First-principles data

## TaAuAl [P6_3/mmc, hexagonal]
HSE12 results
V/N: 16.5 Å³ per atom